DFT results

Within r2SCAN meta-GGA, orthorhombic ordered Hf0.25Zr1.75Si (space group #38) is found to have an average distance from Zr to its 15 nearest neighbors of 3.210 Å.